Task: estimate the ωB97M-V//ωB97X-D3(BJ) result for the gas-phase ligand-exchange reaction GeH3CH2CH3 + Zn(C2H5)2 → GeH2(CH2CH3)2 + ZnH(C2H5) (remark: not checked against measurements).
Answer: enthalpy change from reactants to products at 298 K -15.4 kJ mol⁻¹, reaction free energy ΔG at 100 °C and 1 bar -9.6 kJ mol⁻¹, reaction free energy ΔG at 200 °C and 1 bar -8.5 kJ mol⁻¹, reaction free energy ΔG at 300 °C and 1 bar -7.5 kJ mol⁻¹ and reaction free energy ΔG at 400 °C and 1 bar -6.5 kJ mol⁻¹

Task: estimate the ωB97M-V//ωB97X-D3(BJ) result for the protonolysis reaction TiI4 + CH3C(O)OH → Ti(CH3C(O)O)I3 + HI in the gas phase (remark: this method missed its lab check on transition metals' reaction enthalpies).
Answer: enthalpy change from reactants to products at 298 K -6.2 kJ mol⁻¹, reaction free energy ΔG at 100 °C and 1 bar -5.0 kJ mol⁻¹, reaction free energy ΔG at 200 °C and 1 bar -4.6 kJ mol⁻¹, reaction free energy ΔG at 300 °C and 1 bar -4.3 kJ mol⁻¹ and reaction free energy ΔG at 400 °C and 1 bar -4.2 kJ mol⁻¹